## Fe5Co4Ni in R-3m
MACE-MPA-0 (machine-learned potential) results
formation energy from the elements: 0.0 eV per atom

## half-Heusler TaFeSb in F-43m, -3% uniaxial strain along [110]
GLLB-SC results
hole effective mass (harmonic mean over directions): 1.016 m_0